DFT results

PBEsol run on Mg3ZnSe2S2 (Cmmm) finished: mean distance from Se to its 6 nearest neighbours = 2.646 Å
PBEsol run on Ge3SSe2Sn3Te3 (#8) finished: mean distance from Se to its 6 nearest neighbours = 2.903 Å, mean distance from S to its 6 nearest neighbours = 2.857 Å
PBE+D3(BJ) run on Bi2SSb6SeTe10 (#6) finished: mean distance from Se to its 6 nearest neighbours = 2.983 Å, mean distance from S to its 6 nearest neighbours = 2.936 Å
PBEsol run on Na5InSe4 (P21/m) finished: mean distance from Se to its 6 nearest neighbours = 2.895 Å
PBE run on Pb12S10TeSe (C2/m) finished: mean distance from Se to its 6 nearest neighbours = 3.083 Å, mean distance from Te to its 6 nearest neighbours = 3.167 Å
PBEsol run on CdPb3Se3Sn2Te3 (#38) finished: mean distance from Se to its 6 nearest neighbours = 3.057 Å